Computed values

DFT (r2SCAN) gives ordered Na0.5Rb0.5BiTe2 (space group C2) an energy of formation of -0.61 eV per atom.
DFT (LDA) predicts that Ag3AsO4 (space group R3c) has an energy of formation of -0.68 eV per atom. As measured, Ag3AsO4 (P-43n) has a formation enthalpy of -634.3 kJ/mol (298 K).